Computed values

## Co4Ga3Ge in P4/mmm, uniaxial [110] strain of +0.5%
DFT-r2SCAN results
lowest optical phonon at the zone centre (negative if imaginary): 67.12 cm⁻¹

## Ga5Al2SbAs6 in R3m, uniaxial [11-20] strain of +1%
DFT-r2SCAN results
lowest optical phonon at the zone centre (negative if imaginary): 33.53 cm⁻¹

## 2Ha-TaSe2, uniaxial [1-100] strain of -0.8%
r2SCAN+D3(BJ) results
lowest optical phonon at the zone centre (negative if imaginary): 17.23 cm⁻¹

## Sr2AuAl in R3m
DFT-HSE06 results
lowest optical phonon at the zone centre (negative if imaginary): 72.11 cm⁻¹